Calculated properties

## YRbGeSe3 in P21/m, monoclinic, neutral vacancy on the germanium sublattice (V_Ge), μ_Ge at the Ge-rich limit
r2SCAN+rVV10 results
formation energy before relaxation: 2.48 eV
change in total magnetization: 0.0 Bohr magnetons

## Mg2B2O5 in P-1, Al on Mg's site, site 2i at 0.23 0.21 0.35, in the growth that favours it most
r2SCAN with HSE06 band edges results
defect formation energy at the valence band maximum (q = +1): -3.50 eV

## (101)-oriented orthorhombic distrontium germanide surface, SrGe-terminated, with Sr beneath, from the bulk band edges
r2SCAN results
conduction band minimum below the vacuum level: 2.3 eV

## AgGaTe2 in I-42d, Te on Ga's site
r2SCAN+rVV10 with HSE06 band edges results
zero-phonon energy for hole capture at a centre of charge -1: 0.65 eV
Franck-Condon shift dFC for capture of a hole by a center of charge -1: 0.21 eV
photoluminescence peak energy for radiative recombination of a valence-band hole with the defect in charge state -1: 0.44 eV
photoluminescence linewidth at 300 K for recombination of a valence-band hole with the defect in charge state -1: 0.25 eV

## LaPd0.25V0.75O3 in P21/c, monoclinic, statistically disordered mixed crystal
r2SCAN+U results
ΔEf: -3.0 eV/atom

## NbSr2N3 in C2/c, monoclinic, vacancy on the nitrogen sublattice (V_N), 8f site at (0.17, 0.34, 0.37), most favorable growth conditions for the defect
r2SCAN with HSE06 band edges results
remark: further charges may be stable
E_form (EF at midgap): 0.21 eV

## Sn3SrS4 in Pm, monoclinic, interstitial hydrogen (H_i), at the chemical potential limit most favorable to the defect
r2SCAN+rVV10 with HSE06 band edges results
E_form (EF at midgap): 1.73 eV

## CaSnB2O6 in R-3, rhombohedral, calcium-on-tin antisite (Ca_Sn)
r2SCAN with HSE06 band edges results
remark: further charges may be stable
spectral width of the emission at T = 300 K (e⁻ capture, initial q = -1): 0.82 eV

## (201)-oriented Hf4C3O surface in Cmmm, orthorhombic, Hf4C3O-terminated, with Hf4C3O beneath
r2SCAN results
surface energy γ: 1.8 J m-2

## (001)-oriented SnPtS4 surface in P2/m, monoclinic, S-terminated, with S and PtSn beneath, from the bulk band edges
r2SCAN+rVV10 results
conduction band minimum below the vacuum level: 5.1 eV

## (011)-oriented α-cristobalite gallium phosphate surface, terminated by 2 O, with O beneath, from the bulk band edges
HSE06 results
conduction band minimum below the vacuum level: 3.7 eV

## Mg2BO3F in Pnma, orthorhombic, fluorine-on-oxygen antisite (F_O), Wyckoff 4c, x = 0.03, y = 0.25, z = 0.86, in the chemical potential limit that most favors the defect
r2SCAN with HSE06 band edges results
E_form (EF at midgap): 0.67 eV

## θ-alumina, interstitial magnesium diffusion, +2 charge state
RPA+ on HSE06's orbitals results
remark: this method missed its lab check
ΔEm ([0 1 0] direction): 0.54 eV

## diamond cubic silicon, fluorine–tin defect pair (F_i–Sn_Si)
HSE06 results
metastable (+1/0) CTL above the VBM: 1.03 eV
metastable (+1/0) CTL below the CBM: 0.11 eV
metastable (0/-1) CTL above the VBM: 0.38 eV
metastable (0/-1) CTL below the CBM: 0.76 eV

## (010)-oriented copper selenite surface in P-1, triclinic, O-terminated, with O and Cu beneath, from the bulk band edges
r2SCAN results
conduction band minimum below the vacuum level: 5.3 eV

## Mg5Se4S in Immm, (001) surface, ending in half a plane of MgSe over MgSe and, on the other side, ending in half a plane of MgSe over Se
r2SCAN results
mean specific surface energy: 0.61 J m-2
mean tensile surface stress averaged over in-plane directions: 0.8 N/m

## Al2Se3 in Cc, Si on Al's site, site 4a at 0.16 0.4 0.49
r2SCAN with HSE06 band edges results
zero-phonon energy for hole capture at a centre of charge -1: 1.55 eV
Franck-Condon shift dFC for capture of a hole by a center of charge -1: 0.78 eV
photoluminescence peak energy for radiative recombination of a valence-band hole with the defect in charge state -1: 0.77 eV
photoluminescence linewidth at 300 K for recombination of a valence-band hole with the defect in charge state -1: 0.49 eV

## ZrNa2Br6 in P-31m, trigonal
HSE06 results
calculated Eg (monolayer): 4.20 eV

## HfZrO4 in Pc, La on Zr's site next to W on Hf's site, an ordered alloy
HSE06 results
remark: some electrons of La_Zr–W_Hf(-4) may be the host's own
total magnetization for charge state q = -4: 1 Bohr magnetons

## Nb3SeI7 in P3m1, trigonal
r2SCAN+rVV10 results
interlayer d-spacing of the bulk: 6.81 Å
shortest interlayer contact distance d_min: 3.82 Å

## baddeleyite (zirconia), substitutional carbon impurity at the oxygen site (C_O), on the 4e position, fractional coordinates 0.05, 0.76, 0.02
DD-RSH-CAM results
(+4/+3) CTL above the VBM: 3.09 eV
(+4/+3) CTL below the CBM: 3.08 eV
(+1/-2) CTL above the VBM: 3.57 eV
(+1/-2) CTL below the CBM: 2.60 eV

## β-Si3N4 in P63/m, Hf on Si's site next to Si on N's site
HSE06 results
remark: Hf_Si–Si_N(+3) may not be converged
metastable (+3/+2) CTL above the VBM: 1.82 eV
metastable (+3/+2) CTL below the CBM: 3.95 eV

## IrPS in P213, cubic, self-localized hole
r2SCAN results
remark: no self-trapped carrier was found
E_trap: 0.00 eV

## PdCa2O4 in Pbam, orthorhombic, substitutional fluorine impurity at the oxygen site (F_O), 4h site at (0.13, 0.8, 0.5)
r2SCAN with HSE06 band edges results
remark: further charges may be stable
N_unpaired (q = +1): 0.00
N_unpaired (q = 0): 1